{"formula": "MnRh6Zn5", "sg": "Cmmm", "xc": "r2SCAN", "ρ [g/cm^3]": 10.34, "energy relative to competing phases [meV per atom]": -3, "cohesive energy per atom [eV atom⁻¹]": 4.03, "DOS(EF) [per eV per atom]": 0.54}
{"formula": "Nb2Se3", "sg": "P21/m", "xc": "r2SCAN+rVV10", "ρ [g/cm^3]": 6.93, "energy relative to competing phases [meV per atom]": 29, "cohesive energy per atom [eV atom⁻¹]": 5.35, "DOS(EF) [per eV per atom]": 0.40, "lab value": "density 7.012 g/cm³ (Mo2S3 type, X-ray density, X-ray diffraction)"}
{"formula": "LiTbS2", "sg": "R-3m", "xc": "r2SCAN+rVV10", "ρ [g/cm^3]": 4.71, "energy relative to competing phases [meV per atom]": -35}
{"formula": "Sc2TiO5", "sg": "Cmc21", "xc": "r2SCAN+rVV10", "ρ [g/cm^3]": 3.65, "energy relative to competing phases [meV per atom]": 6, "cohesive energy per atom [eV atom⁻¹]": 7.16}